First-principles data

Crystal & Theory & Remark & log10(k$_1$/s⁻¹), forward step, T = 200 °C & log10(k$_1$/s⁻¹), forward step, T = 300 °C & log10(k$_1$/s⁻¹), forward step, T = 400 °C & log10 of the reverse reaction rate per site in s⁻¹ at unit coverages and 300 °C \\
\hline
elementary step *PH → *H + *P on the Si-terminated (111) surface of NiSi$_2$ & harmonic transition-state theory on rev-vdW-DF2 & this method missed its lab check on barriers & 12.0 & 12.2 & 12.3 & 7.8 \\